First-principles data

low-density a-InGaZnO4 model with ρ = 4.75 g·cm⁻³, 24 Ga atoms, pristine structure from quench run 7 by r2SCAN (remark: not checked against measurements; a learned potential made the glass) => standard deviation of the initial-state Ga 1s core-level shift across atoms 0.29 eV, min. Ga 1s ΔE_B (initial state, vs. mean) -0.70 eV, largest positive deviation of the initial-state Ga 1s core-electron binding energy (CEBE) from its mean over the atoms 0.54 eV